DFT results

DFT (r2SCAN) gives cubic NiCoTiSc in F-43m a ħω_p of 3.91 eV, a root-mean-square Fermi velocity of 2.94 ×10⁵ m/s, a resistivity–mean free path product (ρλ) of 11.0 ×10⁻¹⁶ Ω m² and a transport spin polarization P_t of 57 %.
DFT (r2SCAN) gives tetragonal Pt7ScSi2 in I4/mmm a ħω_p of 4.06 eV, a root-mean-square Fermi velocity of 6.16 ×10⁵ m/s, a resistivity–mean free path product (ρλ) of 20.1 ×10⁻¹⁶ Ω m², a min. plasma freq. of 3.36 eV, a maximum plasma frequency of 4.37 eV and a ρ_0λ along the best axis of 17.7 ×10⁻¹⁶ Ω m².
DFT (r2SCAN) predicts that perovskite IrSrO3 has a ħω_p of 2.14 eV, a root-mean-square Fermi velocity of 2.31 ×10⁵ m/s, a resistivity–mean free path product (ρλ) of 27.1 ×10⁻¹⁶ Ω m², a min. plasma freq. of 2.09 eV, a maximum plasma frequency of 2.17 eV and a ρ_0λ along the best axis of 26.1 ×10⁻¹⁶ Ω m².
DFT (r2SCAN) gives orthorhombic CuRuY in Cmcm a ħω_p of 4.35 eV, a root-mean-square Fermi velocity of 4.54 ×10⁵ m/s, a resistivity–mean free path product (ρλ) of 12.6 ×10⁻¹⁶ Ω m², a min. plasma freq. of 3.70 eV, a maximum plasma frequency of 5.29 eV and a ρ_0λ along the best axis of 9.03 ×10⁻¹⁶ Ω m².
DFT (r2SCAN) gives hexagonal FeSr3N3 in P6_3/m a ħω_p of 0.45 eV, a root-mean-square Fermi velocity of 2.55 ×10⁵ m/s, a resistivity–mean free path product (ρλ) of 800 ×10⁻¹⁶ Ω m², a min. plasma freq. of 0.22 eV, a maximum plasma frequency of 0.52 eV and a ρ_0λ along the best axis of 627 ×10⁻¹⁶ Ω m².
DFT (r2SCAN) gives tetragonal SnGa3Pd4Sr2 in P-4m2 a ħω_p of 4.61 eV, a root-mean-square Fermi velocity of 6.25 ×10⁵ m/s, a resistivity–mean free path product (ρλ) of 15.1 ×10⁻¹⁶ Ω m², a min. plasma freq. of 3.30 eV, a maximum plasma frequency of 5.14 eV and a ρ_0λ along the best axis of 12.2 ×10⁻¹⁶ Ω m².
DFT (r2SCAN) gives CaZrPt2As2 in P63/mmc a ħω_p of 3.14 eV, a root-mean-square Fermi velocity of 4.44 ×10⁵ m/s, a resistivity–mean free path product (ρλ) of 23.7 ×10⁻¹⁶ Ω m², a min. plasma freq. of 3.06 eV, a maximum plasma frequency of 3.28 eV and a ρ_0λ along the best axis of 20.4 ×10⁻¹⁶ Ω m².
DFT (r2SCAN) predicts that monoclinic AlCuAu2 in C2/m has a ħω_p of 7.75 eV, a root-mean-square Fermi velocity of 11.6 ×10⁵ m/s, a resistivity–mean free path product (ρλ) of 9.87 ×10⁻¹⁶ Ω m², a min. plasma freq. of 7.13 eV, a maximum plasma frequency of 8.25 eV and a ρ_0λ along the best axis of 8.78 ×10⁻¹⁶ Ω m².
DFT (r2SCAN) gives cubic Ir7Sc4Si6 in Im-3m a ħω_p of 2.65 eV, a root-mean-square Fermi velocity of 3.32 ×10⁵ m/s and a resistivity–mean free path product (ρλ) of 24.6 ×10⁻¹⁶ Ω m².
DFT (r2SCAN) gives monoclinic In2AgY2 in C2/m a ħω_p of 2.79 eV, a root-mean-square Fermi velocity of 3.79 ×10⁵ m/s, a resistivity–mean free path product (ρλ) of 25.9 ×10⁻¹⁶ Ω m², a min. plasma freq. of 2.12 eV, a maximum plasma frequency of 3.28 eV and a ρ_0λ along the best axis of 19.4 ×10⁻¹⁶ Ω m².
DFT (r2SCAN) gives tetragonal PbIr2Ce2 in P4/mbm a ħω_p of 2.80 eV, a root-mean-square Fermi velocity of 2.80 ×10⁵ m/s, a resistivity–mean free path product (ρλ) of 18.6 ×10⁻¹⁶ Ω m², a min. plasma freq. of 2.62 eV, a maximum plasma frequency of 3.13 eV and a ρ_0λ along the best axis of 16.6 ×10⁻¹⁶ Ω m².
DFT (r2SCAN) gives monoclinic Sn2Zr2Hf3 in C2/m a ħω_p of 2.38 eV, a root-mean-square Fermi velocity of 2.62 ×10⁵ m/s, a resistivity–mean free path product (ρλ) of 24.4 ×10⁻¹⁶ Ω m², a min. plasma freq. of 2.13 eV, a maximum plasma frequency of 2.67 eV and a ρ_0λ along the best axis of 19.7 ×10⁻¹⁶ Ω m².